Simulation summary

product complex of the gas-phase silylation Cu(P(CH3)3)Cp + SiH4 → Cu(P(CH3)3)(SiH3) + CpH, in the singlet electronic state by ωB97X-D3(BJ) => entropy at 298 K and 1 bar relative to the separated reactants -139.4 J/(mol K), total Hirshfeld charge on the first reactant's atoms 0.34 e
the gas-phase dissociative electron attachment e⁻ + Ta(OMe) → Ta + OCH3⁻ by PBE0-D3(BJ)//ωB97X-D3(BJ) (remark: not checked against measurements; includes a large, rough spin-orbit shift; an atom's spin-orbit lowering may be too small) => thermochemical threshold energy at 0 K 2.89 eV
EtCOOH adsorbed on amorphous HfO2 with 6.7 OH per nm², adsorbed without dissociation, 0.84/nm² by HSE06-D3//r²SCAN+rVV10 (remark: not checked against measurements; one small patch, and a learned potential made the glass) => adsorption energy (negative if bound) -1.48 eV
Si2N2O in Cmc21, C on N's site next to a vacancy of N, charge -1, spin 1/2, about C1 symmetry, nucleus: N with 3 Si at 1.70 to 1.77 Å, 4.47 Å from the atom with the most spin by HSE => principal ¹⁴N hyperfine value (smallest in size) 14.8 MHz, principal ¹⁴N hyperfine value (middle in size) 15.0 MHz, principal ¹⁴N hyperfine value (largest in size) 23.3 MHz, core-polarization part of the isotropic ¹⁴N hyperfine coupling -2.38 MHz
bare monoclinic ZrO2(-111), ordered monolayer of the carboxylic acid C3H6O2 (R-COOH → RCOO* + H*, R = ethyl, H* on a surface anion), 2.25 molecules per nm², 1 per cell by rev-vdW-DF2 (remark: not checked against measurements) => reaction energy per molecule (from the uncoated surface and the gas, negative if favourable) -2.44 eV, reaction energy per area (from the uncoated surface and the gas, negative if favourable) -5.5 eV/nm²
amorphous InGaZnO4 (cooled at 270 K/ps), O atom (bonded to 1 In and 3 Ga; 2.93 Å from the defect) at interstitial H (charge -1; as H on metal; nearest metals Ga at 1.5 Å, Zn at 2.5 Å, In at 2.6 Å, Zn at 2.9 Å and In at 3.3 Å) by r²SCAN (remark: not checked against measurements; a learned potential made the glass; usually not the lowest form at this charge; without the cell's charged background, about 0.2 eV higher per unit of positive charge; with the core hole its sign may differ) => initial-state O 1s binding-energy shift (relative to its element's mean in the defect-free film) 0.00 eV, initial-state O 1s binding-energy shift (relative to the same atom without the defect) 0.01 eV
an adlayer of SiH on Mo(321), 1.11 nm² cell by optB88-vdW//rev-vdW-DF2 (remark: at best metastable in rev-vdW-DF2) => mean formation energy per adsorbate (16.2 per nm², against SiH4(g) and H2(g)) -0.72 eV
a-Si3N4 slab terminated by NH2 (4.3 nm⁻²) and NH (4.3 nm⁻²), bis(cyclopentadienyl)dihydridomolybdenum adsorbed on a full inhibitor layer of acetylacetone (enol) (bound by Hacac + NH2* → C5H7O2* + NH3; 3.4 per nm²), surface cell area 1.16 nm² by rev-vdW-DF2//r²SCAN+rVV10 (remark: not checked against measurements; one patch of a glass that a learned potential made; the slab has a lower form) => molecular adsorption energy (negative if bound) -0.60 eV
gas-phase ion-pair dissociation e⁻ + AlI2 → AlI⁺ + I⁻ + e⁻ by CCSD(T)//ωB97X-D3(BJ) (remark: not checked against measurements) => thermochemical threshold energy at 0 K 7.37 eV
silanol-terminated SiO2(101) in the α-cristobalite structure, α_OH = 4.9 OH/nm² (single silanols only), reaction O-H* + HfCp(NMe2)3 → O-Hf(NMe2)3* + CpH (first ligand exchange), 1.63 nm² supercell by ωB97M-V//r²SCAN+rVV10 (remark: not checked against measurements; includes a rearrangement after desorption; other bonds change too) => desorption energy of the gaseous product -0.70 eV
bare W(110), reaction Ru(chd)(CO)3 → C9H7O3Ru* + H* (by C-H scission; Ru(chd)(CO)3 = tricarbonyl(1,3-cyclohexadiene)ruthenium), 1.13 nm² cell, gas at 10 Pa by transition-state theory on rev-vdW-DF2//r²SCAN+rVV10 (remark: this method missed its lab check on sticking probabilities; with estimated vibrations) => log10 of the rate constant of the reaction from the adsorbed state in s⁻¹ (250 °C) -2.1
HF-promoted cleavage of the Si–F bond by H2O in aqueous Si(OSiH3)2(OH)–F (a model cluster for fluorinated SiO2), 3 additional explicit water molecules, 1 M etchant, associative mechanism by PBE0-D3(BJ)/SMD//B3LYP-D4 (remark: this method missed its lab check; the change with temperature is unreliable) => log10 of the Eyring rate per bond in s⁻¹ (80 °C, 1 mol/L of etchant) -0.5
reaction Al(Me-amd)(CH3)2* → Al(Me-amd)(CH3)* + CH3* on Ru(10-11), Me-amd: N,N'-dimethylacetamidinate by optB88-vdW//rev-vdW-DF2 (remark: this method puts whole depositions too far uphill) => reaction energy (each species adsorbed separately) -0.78 eV
(112) twin boundary in C54-phase TiSi2, taking a as the shortest and c as the longest cell axis by r²SCAN (remark: not checked against measurements) => work of separation 3.09 J/m²
the gas-phase dissociation SeCl(NHMe)⁻ (in loosely held pieces) → Se(NHMe)⁻ + Cl by ωB97M-V//ωB97X-D3(BJ) (remark: not checked against measurements) => dissociation energy at 0 K 3.07 eV
aqueous [Ru(C3H10N2)(H2O)4]³⁺ ion, octahedral, doublet, ligand bound by 2 amine N; ligand, in any protonation state: 1,3-diaminopropane by ωB97M-V/SMD//B3LYP-D4 with 12 explicit outer waters => total intrinsic atomic orbital charge on the outer waters 0.73 e
gas-phase reaction Ge(OH)4 → Ge(OH)3 + OH by r²SCAN-D4//PBE0-D3(BJ) (remark: not checked against measurements) => bond dissociation enthalpy at 298 K 417.8 kJ/mol
zinc-blende GeSi in F-43m, interstitial Na, ordered model, charge +1, no free-carrier scattering, 1e20 defects/cm³ by r²SCAN + T-matrix and Boltzmann transport (remark: this method missed its lab check on dopants that give free carriers; the real, disordered material conducts heat much less well) => reduction of the lattice thermal conductivity at 300 K 33 %, added thermal resistivity at 300 K 3.8 m K/kW
orthorhombic NiSi (nickel monosilicide) in Pnma, orthorhombic, interstitial tungsten atom (W_{i}) by optB86b-vdW on r²SCAN geometries (remark: not checked against measurements; it pushes an atom of Ni off its site) => solution energy (against bulk W) 2.53 eV
O interstitial defect in amorphous In2O3, at a site where it rests at charge 0 as a peroxide ion, with O bonded to In at 2.20 Å, In at 2.49 Å, In at 2.58 Å, In at 2.65 Å, and O bonded to In at 2.21 Å, In at 2.27 Å, In at 2.31 Å by HSE (remark: a learned potential made the glass; not checked against measurements, and a related check on crystals missed; the RPA puts such levels lower in energy; one site in one model) => transition level below conduction band (0/-2) 0.04 eV
the reaction Ta(N(CH3)2)3(NH)* + H* → Ta(N(CH3)2)2(NH)* + HN(CH3)2* on N-terminated ε-TaN(10-11) by RPBE//rev-vdW-DF2 (remark: this method puts whole depositions too far uphill) => reaction energy (each species adsorbed separately) -0.29 eV
amorphous In-Ga-Zn-O (In:Ga:Zn = 2:1:1), O atom (bonded to 3 In; 3.81 Å from the defect) at an O vacancy holding one H (charge -1; as H on metal; the missing O was bonded to 3 In and 1 Zn; nearest metals In at 2.0 Å, In at 2.1 Å, Zn at 2.3 Å, In at 2.5 Å and Zn at 3.3 Å) by r²SCAN (remark: such values missed their lab check; a learned potential made the glass; it may ionize in a larger cell; metals trap two of the electrons, and in HSE06 such forms are almost never as stable as charge +1; includes a lasting rearrangement of the glass) => quadrupole coupling C_Q of ¹⁷O 3.63 MHz, field-gradient asymmetry η 0.56
Ni(111) slab with a BH adsorbate layer, supercell area of 0.85 nm² by r²SCAN+rVV10//rev-vdW-DF2 (remark: not checked against measurements) => mean formation energy per adsorbate (1.2 per nm², against BH3(g) and H2(g)) -1.39 eV, mean formation energy per adsorbate (4.7 per nm², against BH3(g) and H2(g)) -1.52 eV, mean formation energy per adsorbate (7.1 per nm², against BH3(g) and H2(g)) -1.54 eV, mean formation energy per adsorbate (9.4 per nm², against BH3(g) and H2(g)) -1.57 eV, mean formation energy per adsorbate (11.8 per nm², against BH3(g) and H2(g)) -1.55 eV, mean formation energy per adsorbate (14.2 per nm², against BH3(g) and H2(g)) -1.49 eV
clean Cu(111), I atom (bonded to 3 Cu of the surface; one of 2 alike) of reacted I2 (split into 2 × I (on Cu)), adsorbate coverage of 1.14 per nm² by r²SCAN on r²SCAN+rVV10 geometries (remark: other products may be lower) => Bader charge of I (ground state) -0.30 e, Bader charge of I (with the core hole, counting its charge) 0.05 e, adsorbate's gain of Bader electrons with the core hole (which overstates the charge transfer) 0.68
diamond cubic elemental silicon in Fd-3m, cubic, substitutional titanium impurity (TiSi), ground-state configuration in each charge state by HSE => change in formation energy at a hydrostatic volume change of -1.5% (charge -1, Fermi level at the valence band top) 94 meV, change in formation energy at a hydrostatic volume change of +1.5% (charge -1, Fermi level at the valence band top) -94 meV, change in formation energy at -2% biaxial strain in the (001) plane in the most favourable orientation (charge -1, Fermi level at the valence band top) -49 meV, change in formation energy at +2% biaxial strain in the (001) plane in the most favourable orientation (charge -1, Fermi level at the valence band top) -404 meV, change in formation energy at -1% strain under uniaxial stress along [110] in the most favourable orientation (charge -1, Fermi level at the valence band top) -60 meV, change in formation energy at +1% strain under uniaxial stress along [110] in the most favourable orientation (charge -1, Fermi level at the valence band top) -90 meV
β-Ga2O3 in C2/m, fourfold O site by r²SCAN => distance from O to Ga (the nearest Ga) 1.87 Å, stretching force constant between O and Ga (the nearest Ga) 10.5 eV/Å², distance from O to Ga (the 2nd nearest Ga) 2.01 Å, stretching force constant between O and Ga (the 2nd nearest Ga) 3.3 eV/Å², distance from O to Ga (the 3rd to 4th nearest Ga) 2.08 Å, stretching force constant between O and Ga (the 3rd to 4th nearest Ga) 1.2 eV/Å²
Y-doped wurtzite GaN with Y on 33.3% of cation sites, zero stress, one Ga32Y16N48 special quasirandom structure (SQS) by HSE (remark: not checked against measurements) => static permittivity perpendicular to c (at fixed strain) 11.11, static permittivity along c (at fixed strain) 14.65
dissociation of an isolated MoBr(CO) molecule into Mo(CO) and Br⁻ upon capture of a free electron by PBE0-D3(BJ)//ωB97X-D3(BJ) (remark: not checked against measurements) => thermochemical threshold energy at 0 K 0.91 eV
rutile phase of TiO2, (100) film clamped to the lattice of RuO2, space group Pnn2, the ideal rutile cell's axes, single domain at 0 K and fixed strain by r²SCAN+rVV10 with PBEsol's Born charges and ε∞ (remark: this method missed its lab check; the cell is polar, so this may be a frozen ferroelectric's response; undoped rutile TiO2 comes out much too soft) => permittivity between fields of ±1 MV/cm (normal to the film) 128, polarization induced by 1 MV/cm (normal to the film) 11.25 μC/cm², energy density stored at 1 MV/cm (normal to the film) 5.70 J/cm³
polar orthorhombic ZrO2 containing Ge on 6.25% of cation sites and uncompensated V_O on 1.56% of O sites, zero stress, one Zr30Ge2O63 special quasirandom structure (SQS) by HSE (remark: not checked against measurements) => calculated band gap (counting any defect levels) 3.76 eV
the reaction CH3N* → CH2N* + H* on Si-terminated NbSi2(10-12) by harmonic transition-state theory on RPBE//rev-vdW-DF2 (remark: the surface itself rearranges) => log10 of the forward rate constant in s⁻¹ (200 °C) 3.0, log10 of the forward rate constant in s⁻¹ (300 °C) 4.7, log10 of the forward rate constant in s⁻¹ (400 °C) 6.0, log10 of the backward rate constant in s⁻¹ (300 °C, per site at unit coverages) 7.4
otherwise hydrogen-covered germanium (110) face, band of the twist of SiH2 bonded to C and Ge (mixed with the rock of CH3 bonded to Si; one mode per cell) at the reacting site after the step SiH3CH3(g) → SiH2CH3* + H* (at two bonded surface atoms (bare Ge and bare Ge)), 1.4 nm² surface cell by rev-vdW-DF2 (remark: the product may have lower forms) => harmonic wavenumber 579 cm-1